Simulation summary

BaPd₈P₂(001) [#12], slab thickness = 22.5 Å by DFT (r2SCAN) → mean nearest-neighbour distance 2.407 Å, geometric slab thickness excluding atomic radii 20.75 Å, shortest nearest-neighbor distance 2.226 Å